Computed values

Calculations on amorphous Ta40La36Hf24 oxide with r2SCAN+rVV10 (remark: a learned potential made the glass) yield a density of 7.696 g/cm³, a Young's modulus of 86.388 GPa, a mean coordination of the cations of 6.520, a mean bond length of 2.223 Å and a formation energy of -3.491 eV/atom.
Calculations on SiO2-doped ZnO glass (20 mol% SiO2) with r2SCAN (remark: a learned potential made the glass) yield a static dielectric constant of 11.084.
Calculations on amorphous Ge32Sb15Se28Te25 with r2SCAN+rVV10 (remark: a learned potential made the glass; its conductivities tend to be high) yield a Cahill-Pohl minimum thermal conductivity at 300 K of 0.30 W/(m K), a Cahill-Pohl minimum thermal conductivity at high temperature of 0.31 W/(m K), a longitudinal speed of sound of 2.51 km/s and a transverse speed of sound of 1.40 km/s.
With r2SCAN+rVV10, we obtain for As27Ge27S26Se20 glass (remark: a learned potential made the glass; this method failed its lab check; its conductivities tend to be low) a Allen-Feldman thermal conductivity (600 K) of 0.184 W/(m K).
With r2SCAN+rVV10, we obtain for Se72Ge16Sn12 glass (remark: a learned potential made the glass) an electronic dielectric constant of 6.78 and a static dielectric constant of 10.1.
Calculations on Fe64Hf19B17 glass with r2SCAN (remark: a learned potential made the glass) yield a harmonic heat capacity (500 K) of 0.329 J/(g K) and a harmonic heat capacity (600 K) of 0.333 J/(g K).
With r2SCAN+rVV10, we obtain for Si0.3B0.06C0.5H0.14 glass (2.181 g/cm3) (remark: a learned potential made the glass; this method failed its lab check; its conductivities tend to be low) a Allen-Feldman thermal conductivity at 300 K of 0.931 W/(m K) and a thermal diffusivity at 300 K of 0.515 mm²/s.
With HSE06, we obtain for the nickel interstitial (Niᵢ) in melt-quenched amorphous In₀.₁₄₂₉Ga₀.₁₄₂₉Zn₀.₁₄₂₉O₀.₅₇₁₄ (remark: this method missed its lab check; a learned potential made the glass; only 3 of 6 sites gave a value) a standard deviation over sites of the vertical level above valence band (charge 0 to +1) of 0.48 eV.
With r2SCAN+rVV10, we obtain for Al2O3-SiO2 glass (molar ratio 52.7:47.3) (remark: a learned potential made the glass; this method failed its lab check; its conductivities tend to be low) a Allen-Feldman thermal conductivity (600 K) of 1.49 W/(m K).
With a learned potential, we obtain for SrO-Al2O3-SiO2-Ta2O5 glass (molar ratio 46.8:13.3:26.6:13.3) a density of 4.593 g/cm³, a number density of 67.323 atoms/nm³ and a mean coordination of the cations of 5.509.
With r2SCAN+rVV10, we obtain for Hf0.56Zr0.32Al0.12O1.64N0.2 glass (remark: a learned potential made the glass) a harmonic heat capacity (500 K) of 0.389 J/(g K) and a harmonic heat capacity (600 K) of 0.403 J/(g K).
Calculations on Si0.67N0.23H0.1 glass (2.348 g/cm3) with r2SCAN+rVV10 (remark: a learned potential made the glass; this method failed its lab check; its conductivities tend to be low) yield a Allen-Feldman thermal conductivity at 300 K of 0.731 W/(m K) and a thermal diffusivity at 300 K of 0.415 mm²/s.
With HSE06, we obtain for a gallium-for-lanthanum substitution in Al20La20O60 glass (remark: this method missed its lab check; a learned potential made the glass) a standard deviation over sites of the vertical level above valence band (charge -1 to 0) of 0.45 eV, a standard deviation over sites of the vertical level above valence band (charge -1 to -2) of 0.25 eV and a standard deviation over sites of the vertical level above valence band (charge -2 to -1) of 0.30 eV.
Calculations on amorphous Zr67W21Si12 with r2SCAN (remark: a learned potential made the glass) yield a density of 8.342 g/cm³, a mean coordination of 12.277, a mean bond length of 3.083 Å and a formation energy of -0.050 eV/atom.
Calculations on HfO2-SiO2-Ta2O5 glass (molar ratio 51.3:46.2:2.6) with r2SCAN+rVV10 (remark: a learned potential made the glass) yield a density of 5.87 g/cm³.
With HSE06, we obtain for electrons trapped by the film itself in amorphous MgAl2O4 (mean over sites) (remark: this method missed its lab check; a learned potential made the glass) a vertical level above valence band (charge -1 to 0) of 3.57 eV, a vertical level below conduction band (charge -1 to 0) of 1.61 eV, a vertical level above valence band (charge -2 to -1) of 2.86 eV and a vertical level below conduction band (charge -2 to -1) of 2.32 eV.